| Compound | Symmetry | Case | Theory | Remark | Result |
|---|---|---|---|---|---|
| UBi<sub>2</sub>O<sub>6</sub> | P-3m1 | +0.5% biaxial strain parallel to (0001) | PET-MAD-S 1.6+D3(BJ) (machine-learned potential) | - | energy relative to the unstrained structure 0.588 meV per atom; avg. in-plane stress (+ = tension) 1.356 GPa |
| HfTi<sub>2</sub>Te<sub>6</sub> | P-31m | +2.4% biaxial strain parallel to (0001) | r²SCAN+D3(BJ) | - | energy relative to the unstrained structure 9.648 meV per atom; avg. in-plane stress (+ = tension) 2.263 GPa |
| ramsdellite TiO<sub>2</sub> | - | -1% biaxial strain parallel to (100) | GFN1-xTB (tight binding) | - | energy relative to the unstrained structure 1.499 meV per atom; avg. in-plane stress (+ = tension) -2.470 GPa |
| C<sub>6</sub>H<sub>3</sub>Cl<sub>3</sub> | C2/c | -0.8% biaxial strain parallel to (001) | PET-OMat-S+D3(BJ) (machine-learned potential) | - | energy relative to the unstrained structure 0.136 meV per atom; avg. in-plane stress (+ = tension) -0.175 GPa |
| HfNiSi<sub>3</sub> | P2/m | +0.8% biaxial strain parallel to (100) | SevenNet-l3i5 (machine-learned potential) | - | energy relative to the unstrained structure 1.225 meV per atom; avg. in-plane stress (+ = tension) 1.673 GPa |
| face-centered cubic Pt | - | uniaxial strain ε = -2.4% along [001] | PET-MAD-S 1.6 (machine-learned potential) | - | energy relative to the unstrained structure 1.144 meV per atom; uniaxial stress σ (positive in tension) -0.972 GPa |
| orthorhombic SiSe<sub>2</sub> | Ibam | -1.5% biaxial strain parallel to (001) | DFT-LDA | doubtful: it relaxed to a cell whose proportions differ from the given one's by over 8% | energy relative to the unstrained structure 1.842 meV per atom; avg. in-plane stress (+ = tension) -0.532 GPa |
| Sn<sub>4</sub>Ge<sub>5</sub>Si<sub>5</sub> | R3m | -1% biaxial strain parallel to (0001) | vdW-DF2 | - | energy relative to the unstrained structure 2.088 meV per atom; avg. in-plane stress (+ = tension) -1.127 GPa |
| In<sub>5</sub>GaN<sub>2</sub>As<sub>4</sub> | Cm | -3% biaxial strain parallel to (010) | GAM | - | energy relative to the unstrained structure 14.86 meV per atom; avg. in-plane stress (+ = tension) -3.224 GPa |
| Ba<sub>2</sub>Lu<sub>2</sub>O<sub>5</sub> | Ima2 | +0.75% biaxial strain parallel to (100) | DFT (PBEsol) | - | energy relative to the unstrained structure 0.783 meV per atom; avg. in-plane stress (+ = tension) 1.150 GPa |
| BaCaPb | Pnma | -1.5% biaxial strain in the (100) plane | DFT (r2SCAN) | - | energy relative to the unstrained structure 3.748 meV per atom; avg. in-plane stress (+ = tension) -0.942 GPa |
| rhombohedral graphite (C) | - | uniaxial strain ε = -2% along [0001] | r²SCAN+rVV10 | - | energy relative to the unstrained structure 0.644 meV per atom; uniaxial stress σ (positive in tension) -0.960 GPa |